Simulation summary

Formula, System, Method, Remark, Result
amorphous Si3N4 slab terminated by NH2 (4.3 nm⁻²) and NH (4.3 nm⁻²), "surface N atom (bonded to 2 Si, and to O of the adsorbate; 1.7 Å below the adsorbate-free surface's top heavy atom) beside intact adsorbed RuO4, surface coverage 0.86 nm⁻²", r²SCAN on r²SCAN+rVV10 geometries, "one small patch, and a learned potential made the glass; the surface is metastable, as it has a lower form; a bond of the surface opens", "ground-state Bader charge of N -1.30 e; N Bader charge (core-hole state, incl. hole charge) -1.07 e"
α-cristobalite SiO2 (101) with silanol number αOH = 4.9 nm⁻² (single silanols), "N atom (in C4H12NSi; bonded to H, C and Si; accepting an H bond from O, donating an H bond to O) of the adsorbed product of the step O-H* + SiH2(NHtBu)2 → O-SiH2(NHtBu)* + tBuNH2, surface coverage 0.61 nm⁻²", r²SCAN on r²SCAN+rVV10 geometries, the product may have lower forms, "ground-state Bader charge of N -1.58 e; N Bader charge (core-hole state, incl. hole charge) -1.36 e; number of electrons gained by the adsorbate on core-hole formation from Bader analysis, which overestimates the charge transfer 0.14"
2H-AlN, "B replacing Al, in the q = 0 charge state", r2SCAN, -, mean Bader charge on 4 N atoms at 1.7 Å from the defect centre -2.32 e; mean Bader charge on 8 Al atoms at 3.0 Å from the defect centre 2.39 e; mean Bader charge on 4 Al atoms at 3.1 Å from the defect centre 2.39 e; net Bader charge of one nitrogen atom located 3.1 Å from the centre of the defect -2.39 e; net Bader charge of one aluminum atom located 5.0 Å from the centre of the defect 2.40 e